We ran SevenNet-0 (machine-learned potential) on ZrSi2O6 (C2, #5) and found that its heat of formation is -2.94 eV/atom.
When ScGaN2 (R-3m) is calculated with DFT-r2SCAN, the heat of formation is -1.15 eV/atom.
When IrNi3Si4 (Pm, #6) is calculated with DFT-PBEsol, the heat of formation is -0.63 eV/atom.
We ran DFT-PBE on Sr2OsGeO6 (Fm-3m, #225) and found that its heat of formation is -1.87 eV/atom.
We ran DFT-PBEsol on ordered Sc0.5Al0.5N (R-3m, #166) and found that its heat of formation is -1.67 eV/atom.
We ran MACE-MPA-0 (machine-learned potential) on Al2Ga2SbBi3 (Pm, #6) (remark: doubtful: it relaxed to a cell whose proportions differ from the given one's by over 8%) and found that its heat of formation is 0.03 eV/atom.
When ordered PtGe0.125Si0.875 (Pm, #6) is calculated with DFT-PBE (remark: doubtful: it includes the strain energy of another functional's geometry), the heat of formation is -0.62 eV/atom.
We ran PET-OMat-S (machine-learned potential) on Ti3V3Tl2C2 (P-4m2) and found that its heat of formation is -0.25 eV/atom.
We ran DFT-PBE on GeSb2Se2Te2 (Imm2) and found that its heat of formation is -0.10 eV/atom.
When PdPt5GeSi5 (Pm, #6) is calculated with DFT-r2SCAN, the heat of formation is -0.55 eV/atom.
We ran PET-OMat-S (machine-learned potential) on ordered Sc0.5In0.5N (P-6m2, #187) and found that its heat of formation is -0.81 eV/atom.
We ran SevenNet-0 (machine-learned potential) on RuCo2Ni2Si10 (R-3m, #166) and found that its heat of formation is -0.43 eV/atom.
When Na2NiCoAs2 (P-4m2, #115) is calculated with PET-OMat-S (machine-learned potential), the heat of formation is -0.35 eV/atom.
When LaBiAl2O6 (P-3m1) is calculated with DFT-PBE, the heat of formation is -2.51 eV/atom.
When PbHgSeTe (P3m1, #156) is calculated with MACE-MPA-0 (machine-learned potential), the heat of formation is -0.22 eV/atom.
When Hf2Ta3WC6 (Cm) is calculated with optB88-vdW (remark: doubtful: it includes the strain energy of another functional's geometry), the heat of formation is -0.73 eV/atom.
Measurements on Rb2S (Fm-3m) find a formation enthalpy of -1.27 eV/atom. When cubic Rb2S is calculated with PET-OMAD-S (machine-learned potential), the heat of formation is -1.04 eV/atom.
We ran DFT-PBE on CoAg (P-6m2, #187) (FM ordering) and found that its heat of formation is 0.45 eV/atom.
We ran DFT-PBE on MgFeF4 (Cmmm, #65) (remark: doubtful: it includes the strain energy of another functional's geometry) and found that its heat of formation is -2.77 eV/atom.
We ran PET-MAD-S 1.6 (machine-learned potential) on ordered YSc2.5In0.5N4 (P4/mmm, #123) and found that its heat of formation is -1.82 eV/atom.
We ran revPBE on CaSnO2S (P4/mmm, #123) (remark: doubtful: it includes the strain energy of another functional's geometry) and found that its heat of formation is -1.41 eV/atom.
When post-perovskite CaRuO3 is calculated with LAK (remark: doubtful: it includes the strain energy of another functional's geometry), the heat of formation is -2.11 eV/atom.
We ran DFT-PBEsol on Co3Cu3Sn2 (R-3m, #166) (remark: doubtful: it includes the strain energy of another functional's geometry) and found that its heat of formation is 0.10 eV/atom.
When RuGe2 (Cmce, #64) is calculated with DFT-PBEsol, the heat of formation is -0.14 eV/atom.